Computed values

monoclinic HfO2, Sn–S defect pair (Sn_Hf–S_O), charge +1, spin 1/2, on the O site with 3 Hf at a mean 2.08 Å, about C1 symmetry, nucleus: Sn with 5 O at 2.01 to 2.22 Å and 1 S at 2.33 Å, part of the defect, 2.33 Å from the atom with the most spin by PBEsol on HSE06 geometries (remark: this charge is never the stable one) → N↑ − N↓ in the atom's Voronoi cell 0.003 electrons